- In-Bi compound InBi in P6₃mc, no. 186, (101̄0)-oriented surface, InBi termination above InBi: r²SCAN+rVV10 work function 4.3 eV
- Nb₂O₃ (niobium oxide) in R3̄, no. 148, (213̄4)-oriented surface, Nb₂O₃ termination above Nb₂O₃: r2SCAN work function 3.3 eV
- Sc-Rh-Pd compound Sc₄Rh₂Pd in R3̄m, no. 166, (011̄2)-oriented surface, Pd termination above 2 Sc: r2SCAN work function 3.5 eV
- SrCu2GeSi in I4mm, (001) surface, ending in Ge over 2 Cu: r2SCAN work function 4.7 eV
- Ta6Mo5Mn in Immm, (011) surface, ending in Ta over Mo, Ta, Mo and Ta: r2SCAN work function 3.7 eV
- HfTe4 in P4/mcc, (100) surface, ending in Te over Te and Hf: r²SCAN+rVV10 work function 5.0 eV
- Hf-Al compound Hf₂Al₃ in Fdd2, no. 43, (010)-oriented surface, Al termination above Hf: r2SCAN work function 4.1 eV
- Nb-Au-Sn compound Nb₂AuSn in I4/mmm, no. 139, (001)-oriented surface, half a plane of AuSn termination above 2 Nb: r2SCAN work function 4.7 eV
- Mn₅Ge (manganese germanide) in Cmmm, no. 65, (001)-oriented surface, Mn₂Ge termination above 3 Mn: r2SCAN work function 4.2 eV
- WRh3 in P63/mmc, (10-11) surface, ending in 2 Rh over WRh: r2SCAN work function 4.4 eV
- Pu2C3-type La₂C₃ (211), La termination above La and C: r2SCAN work function 2.6 eV
- TmCuSi (thulium copper silicide) in P6₃/mmc, no. 194, (101̄0)-oriented surface, CuSi termination above 2 Tm: r2SCAN work function 4.3 eV
- Sc-Pd-In compound ScPd₂In₄ in P4/mmm, no. 123, (100)-oriented surface, half a plane of PdIn₂ termination above ScPdIn₂: r2SCAN work function 4.0 eV
- Sc4GeTe4 in C2/m, (101) surface, ending in ScTe2 (out of Sc4GeTe4) over Sc3GeTe2 (out of Sc4GeTe4) and Sc4GeTe4: r²SCAN+rVV10 work function 5.0 eV
- La-Y-Sn compound La₁₂YSn₃ in P4/mmm, no. 123, (100)-oriented surface, 8 La termination above La₄YSn₃: r2SCAN work function 3.0 eV
- Nb5Ge3 in I4/mcm, (001) surface, ending in NbGe2 over 2 Nb: r2SCAN work function 4.6 eV
- Ho-Ni-Al compound HoNiAl in P6̄2m, no. 189, (112̄1)-oriented surface, NiAl termination above Ho: r2SCAN work function 4.1 eV
- Nb₃Al₂N (niobium aluminum nitride) in P4₁32, no. 213, (110)-oriented surface, 2 Nb termination above 2 Al: r2SCAN work function 4.1 eV
- CaPd₂P₂ (calcium palladium phosphide) in I4/mmm, no. 139, (001)-oriented surface, 2 Pd termination above P: r2SCAN work function 4.2 eV
- Heusler Ni₂VAl (111), V termination above Ni: r2SCAN work function 3.6 eV
- MnNb₃S₆ (manganese niobium sulfide) in P6₃22, no. 182, (0001)-oriented surface, 3 S termination above 3 Nb: r2SCAN work function 6.1 eV
- Zr₄CoP (zirconium cobalt phosphide) in P4/mcc, no. 124, (001)-oriented surface, 4 Zr termination above CoP: r2SCAN work function 3.7 eV
- Sc₄Te₃Se (201) in Cmmm, no. 65, Sc termination above Sc₂Te₃Se: r2SCAN work function 3.0 eV
- ScNiB4 in Pbam, (100) surface, ending in B over ScNiB2: r2SCAN work function 4.7 eV